We ran DFT-LDA on RuBN2 (P-6m2) (remark: doubtful: it relaxed to a cell whose proportions differ from the given one's by over 8%) and found that its density of states at the Fermi level is 0.396 states/eV per atom and its Fermi-surface average of vF is 4.290 10⁵ m/s.
When Sr2TiNbO6 (P4/mmm, no. 123) is calculated with DFT-LDA, the density of states at the Fermi level is 0.205 states/eV per atom.
When PbSiGe2 (P3m1, no. 156) (-1.5% biaxial strain in the (0001) plane) is calculated with GGA-PBE, the density of states at the Fermi level is 0.241 states/eV per atom, the strain energy Es is 4.347 meV per atom and the average in-plane stress (tensile positive) is -1.562 GPa.
We ran GGA-PBE on NiPdSi2 (P21, no. 4) and found that its density of states at the Fermi level is 0.254 states/eV per atom.
We ran GGA-PBE on a freestanding sheet of TiMoS2Se2 (remark: doubtful) and found that its density of states at the Fermi level is 0.521 states/eV per atom.
We ran DFT-LDA on 1T-vanadium(IV) telluride and found that its density of states at the Fermi level is 0.914 states/eV per atom, its Fermi-surface average of vF is 2.967 10⁵ m/s, its maximum atom-resolved spin moment is 0.000 μB and its spin polarisation in the vicinity of the Fermi level is 3.77 %.
We ran LDA (VWN) on Ti2Se2STe (P3m1, no. 156) (at 8 GPa) and found that its density of states at the Fermi level is 0.830 states/eV per atom.
We ran GGA-PBEsol on BaSrNb2O6 (P4/mmm, no. 123) (-2.25% biaxial strain in the (001) plane, other dimensions held) and found that its density of states at the Fermi level is 0.249 states/eV per atom and its average in-plane stress (tensile positive) is -11.70 GPa.
When Ba2TiNbSe6 (P-3m1, no. 164) is calculated with PW91, the density of states at the Fermi level is 0.134 states/eV per atom.
When HfN (F-43m) is calculated with vdW-DF-cx, the density of states at the Fermi level is 0.319 states/eV per atom and the energy relative to the P63/mmc phase is 350.9 meV per atom.
When ordered PtGe0.25Si0.75 (Pm, no. 6) (at 16 GPa) is calculated with r²SCAN, the density of states at the Fermi level is 0.206 states/eV per atom.
We ran GGA-PBE on Cs2ZrF4Br2 (P4/mmm, no. 123) (-1% uniaxial strain along [001]) and found that its density of states at the Fermi level is 0.434 states/eV per atom, its strain energy Es is 0.147 meV per atom and its σ_uniaxial (tensile > 0) is -0.148 GPa.